HSE06 gives Cu on Si's site in zinc-blende SiGe (F-43m) (an ordered alloy, in its lowest form at each charge) (remark: the spin is unsure; it may have changed its form; not checked against measurements) a Fermi level above E<sub>V</sub> at which the stable charge state changes between -1 and -2, for the lowest-energy defect orientation at -1% strain under uniaxial stress along [110] of 0.646 eV.